| formula | symmetry | system | theory | magnetization M [μB/atom] |
|---|---|---|---|---|
| orthorhombic Co3GeSi | Cmcm, #63 | -2.4% (001) biaxial strain | WC | 0.23 |
| monoclinic PtPdCo4 | Cm, #8 | keeping the Co4PdNi lattice | HSE06 hybrid DFT | 1.38 |
| tetragonal Al2CdMn | I4/mmm, #139 | - | HSE06 hybrid DFT | 0.00 |
| trigonal Mn2BaF6 | P-31m, #162 | - | PBEsol+U | 1.11 |
| LaNiO2 | P4/mmm | - | r2SCAN+SOC | 0.23 |
| tetragonal Ag2CoY3 | P4/mmm, #123 | - | r2SCAN+SOC | 0.11 |
| Fe2O | P-3m1 | - | mBEEF | 2.27 |
| tetragonal Ni9Pt2Co | P4/mmm, #123 | uniaxial [100] strain of -0.8% | r2SCAN meta-GGA | 0.79 |